{"formula": "Sc6O5N", "sg": "C2/m", "xc": "linear response in r²SCAN", "electron-phonon mass enhancement parameter λ": 0.52}